First-principles data

[MACE-MPA-0+D3(BJ) (machine-learned potential)] NaBiO3 [R3c] (remark: without LO-TO splitting): top zone-centre optical mode = 671 1/cm
[SevenNet-l3i5 (machine-learned potential)] Cr3Fe3Ir2 [P-6m2] (remark: without LO-TO splitting): top zone-centre optical mode = 269 1/cm
[DFT-LDA] S4 Sn1 Zr1 [P2/m], [001] axis strained uniaxially by +1% (remark: without LO-TO splitting): top zone-centre optical mode = 332 1/cm
[SevenNet-0 (machine-learned potential)] KLaHf2O6 [Pmm2] (remark: without LO-TO splitting): top zone-centre optical mode = 748 1/cm